| formula | symmetry | case | functional | O–Si separation averaged over 2 neighbours of the defect's oxygen atom (64-site supercell, single-k-point sampling) [Å] |
|---|---|---|---|---|
| diamond cubic Si | Fd-3m | Zn on Si's site next to interstitial O, charge 0, C2v symmetry | PBEsol at r²SCAN's lattice | 1.732 |